{"compound": "Mg5NiAu6", "space_group": "Immm", "method": "r2SCAN meta-GGA", "enthalpy of formation [eV atom⁻¹]": -0.49}
{"compound": "CoC2O4·4H2O", "space_group": "P-1", "method": "r²SCAN+U+rVV10", "elastic stiffness C45 [GPa]": 7.7, "elastic stiffness C46 [GPa]": 13.3, "elastic stiffness C56 [GPa]": 2.9}
{"compound": "C14H9ClF2O2S", "space_group": "P-1", "method": "r²SCAN+rVV10", "average net Bader charge per C atom [e]": 0.05, "average net Bader charge per H atom [e]": 0.11, "average net Bader charge per O atom [e]": -1.37, "average net Bader charge per S atom [e]": 2.63, "average net Bader charge per Cl atom [e]": -0.23, "average net Bader charge per F atom [e]": -0.69}
{"compound": "Ba3WN4", "space_group": "Pmn2_1", "method": "r2SCAN meta-GGA", "n(Ba 5p) per atom summed over filled states": 5.9, "DOS-weighted average of E − E_VBM over occupied Ba 5p states [eV]": -12.32, "n(W 5d) per atom summed over filled states": 3.8, "DOS-weighted average of E − E_VBM over occupied W 5d states [eV]": -3.24, "n(N 2p) per atom summed over filled states": 4.4, "DOS-weighted average of E − E_VBM over occupied N 2p states [eV]": -1.93}